First-principles data

Compound & Space group & Functional & Density of electronic states g(E) within roughly 0.4 eV on either side of the Fermi level [states/eV per atom] \\
\hline
Zr2BTe & P63/mmc, no. 194 & mBEEF & 0.421 \\